Simulation summary

Compound	Space group	Case	lab value	Functional	Computed widest gap in the density of states around E_F [eV]	Computed energy gap between occupied and unoccupied states [eV]
AgAuF4	I4/mcm	-	-	r²SCAN	1.030	1.030
trigonal W₄S₇Se	P3m1	-	-	HSEsol	1.201	1.201
YInSSe₂	-	Ca dopant on an Y site (Ca_Y) in a sheet, 25% Ca	-	HSEsol	2.140	0.000
WZ aluminum arsenide	-	neutral H interstitial defect (Hᵢ), 36-atom cell	undoped AlAs (F-43m): band gap 2.2 eV (0 K)	DFT-LDA	1.520	0.000